Calculated properties

PBE run on trigonal Ga2NAs(11-20) surface (space group No. 156), 3.6 Å thin film finished: electron affinity = 3.26 eV
BLYP run on MgZn4SSe4 (space group R3m), (11-20) surface, 6.1 Å film finished: electron affinity = 3.10 eV